1. MgHf5Ni6 (space group #71): TM (remark: doubtful: it includes the strain energy of another functional's geometry) formation enthalpy -0.38 eV per atom
2. orthorhombic AgGaSe2: DFT (LDA) (remark: doubtful: it includes the strain energy of another functional's geometry) formation enthalpy -0.37 eV per atom [experimental value: AgGaSe2 (I-42d): formation enthalpy = -239.4 kJ/mol, or -0.6203 eV/atom (298 K, EMF)]
3. La2Cu4As2P (space group C2221): DFT-PBEsol formation enthalpy -0.62 eV per atom
4. Zn2HfSiO6 (space group R3): DFT-HSE06 formation enthalpy -2.50 eV per atom
5. FeAl3 (space group #136): MS2 (remark: doubtful: it includes the strain energy of another functional's geometry) formation enthalpy -0.27 eV per atom [experimental value: FeAl3 (C2/m): formation enthalpy = -105 kJ/mol, or -0.273 eV/atom (298 K)]
6. Mn2NiO8 (space group #147): MS-B86bl (remark: doubtful: it includes the strain energy of another functional's geometry) formation enthalpy -0.91 eV per atom
7. BaMn2Ge2 (space group #139): DFT-r2SCAN (remark: doubtful: it includes the strain energy of another functional's geometry) formation enthalpy -0.33 eV per atom
8. BiAsTe3 (space group P21/m): DFT-PBEsol formation enthalpy -0.07 eV per atom
9. ordered Mo0.5W0.5Rh3Al2 (space group #139): DFT-r2SCAN formation enthalpy -0.81 eV per atom
10. BiSbSe3 (space group #31): r2SCAN+D3(BJ) formation enthalpy -0.35 eV per atom
11. NaPoSe2 (space group #141): DFT-HSE06 (remark: doubtful: it includes the strain energy of another functional's geometry) formation enthalpy -0.54 eV per atom
12. CrAsTe (space group #198): DFT-PBEsol formation enthalpy -0.10 eV per atom
13. WReS2Se2 (space group #8), 2D sheet, 1 layer: DFT (LDA) formation enthalpy -0.53 eV per atom
14. ZrGe3 (space group #63): r2SCAN+SOC (remark: doubtful: it includes the strain energy of another functional's geometry) formation enthalpy -0.37 eV per atom
15. AuAsO3 (space group C2/m): SevenNet-l3i5 (machine-learned potential) formation enthalpy -0.76 eV per atom
16. ScNbSi (space group #139): DFT-PBEsol formation enthalpy -0.67 eV per atom